Computed values

Formula & Symmetry & System & experiment & Theory & Remark & IP [eV] \\
\hline
antimony telluride & R$\bar{3}$m, #166 & free-standing 2D crystal, 3-layer slab & - & r²SCAN & - & 4.54 \\
ScInO3 & R-3 & (0001) surface, 9.5 Å film & - & LDA & - & 6.75 \\
In2GaP2As & Imm2 & (010) surface, 18.3 Å film & - & r²SCAN & - & 5.17 \\
β-Li2SO4 & P21/c & (100) surface, 8.1 Å film & - & LDA & - & 7.39 \\
InGa5Se4S2 & Cm & sheet, 2 layers & - & r2SCAN+D3(BJ) & doubtful & 5.84 \\
(1 1 0) chalcopyrite cadmium tin arsenide surface & - & 4.3 Å slab & - & PBEsol & - & 5.28 \\
(0 1 0) copper germanium selenide surface & Cc, #9 & 17.9 Å slab & - & r²SCAN & - & 4.90 \\
(11$\bar{2}$0) ordered Mg$_{0.8}$Cd$_{0.2}$S surface & R3m, #160 & 6.1 Å slab & - & revTPSS & - & 6.07 \\
WMoTe4 & C2/m & sheet, 3 layers & - & PBE & - & 4.63 \\
GeBi$_2$Te$_4$ & R$\bar{3}$m, #166 & free-standing 2D crystal, 2-layer slab & - & optB86b-vdW & - & 5.00 \\
(11$\bar{2}$0) ordered Ge$_{0.75}$Si$_{0.25}$ surface & R3m, #160 & H-passivated thin film, t = 6.0 Å & - & PBEsol & - & 4.63 \\
(11$\bar{2}$0) rhombohedral aluminum carbide surface & R$\bar{3}$m, #166 & 8.3 Å slab & - & PBE+D3(BJ) & - & 4.76 \\
(1 0 0) ordered Mg$_{0.8}$Zn$_{0.2}$O surface & C2/m, #12 & 8.6 Å slab & - & r²SCAN & - & 4.46 \\
stishovite (silica) & - & (0 0 1) slab, 6.7 Å slab & SiO2 (amorphous): ionisation energy = 9.4 eV & PBEsol & - & 6.84 \\
(11$\bar{2}$0) Bi$_2$Mg$_2$Ca surface & P$\bar{3}$m1, #164 & 4.8 Å slab & - & HSE06 & - & 4.81 \\
(11$\bar{2}$0) B4 magnesium selenide surface & - & 6.3 Å slab & - & r²SCAN & - & 6.29 \\
GaAl4Sb5 & R3m & (11-20) surface, 8.7 Å film & - & PBEsol & - & 4.82 \\
(11$\bar{2}$0) delafossite silver aluminate surface & R$\bar{3}$m, #166 & 7.3 Å slab & - & HSE06@PBE & - & 6.30 \\
(11$\bar{2}$0) ordered Mg$_{0.25}$Zn$_{0.75}$O surface & P3m1, #156 & 6.5 Å slab & - & PBE+D3(BJ) & - & 5.63 \\
InGaAs2 & P3m1 & (11-20) surface, 8.4 Å film & - & PBE & - & 5.11 \\
SnGe3 & P-3m1 & (10-10) surface, 14.4 Å film, hydrogen-capped & - & PBEsol & - & 4.18 \\
(1 0 0) gallium phosphate surface & I$\bar{4}$, #82 & 4.9 Å slab & - & SCAN & - & 8.60 \\
boron nitride & P$\bar{6}$m2, #187 & free-standing 2D crystal, 1 ML & - & PBEsol & - & 5.90 \\
InBP2 & - & (11-20) film, about 7 Å thick (on the ordered crystal's own axes), with Sb for the outermost P & - & LDA & - & 4.85 \\